SiSn in Cc by DFT-LDA → calculated band gap 0.00 eV
Hf3TiO8 in P2/m, at 3 GPa by LAK → mean atomic volume 12.0 Å³ per atom
ZrSi<sub>3</sub>C<sub>2</sub>Ge<sub>2</sub> in Pm by PET-OMat-S (machine-learned potential) (remark: without LO-TO splitting) → maximum zone-center phonon frequency (no LO-TO splitting) 881 cm⁻¹
CoRu in Pm-3m by r2SCAN meta-GGA → DOS within ~0.2 eV of E<sub>F</sub> 0.747 states/eV per atom, average electron speed at the Fermi level 4.519 10⁵ m/s, degree of spin polarisation around E<sub>F</sub> -43.85 %, highest spin moment of any atom 2.278 Bohr magnetons